Calculated properties

DFT (PBEsol) predicts that Al6TaW (P4/mmm, No. 123) has an average volume per atom of 15.2 Å³/atom.
DFT (PBE) predicts that CSiTaZr (R3m, No. 160) has an E_f of -0.56 eV per atom.